First-principles data

At the r2SCAN+rVV10 level, BiSnGeO5 [P1] shows an energy of formation of -1.68 eV/atom. According to r2SCAN meta-GGA, PbGe2O6 [Pbcn] has an energy of formation of -1.50 eV/atom.